First-principles data

compound & system & theory & ⁷⁵As nuclear quadrupole coupling constant [MHz] & nuclear quadrupole coupling asymmetry η & atomic spin population (Voronoi partitioning) [electrons] \\
\hline
zinc blende gallium arsenide & (N$_\text{As}$–H$_\text{i}$) defect complex, charge 0, spin 1/2, about C3v symmetry, nucleus: As with 4 Ga at 2.45 to 2.48 Å, 8.4 Å from the atom with the most spin, mean of 6 alike & HSE & 10.8 & 0.23 & 0.001 \\